First-principles data

* Sr8NiMn2N8 [C2/m]: r2SCAN on-site magnetic moment m_Ni -0.91 μB, on-site magnetic moment m_Mn 1.38 μB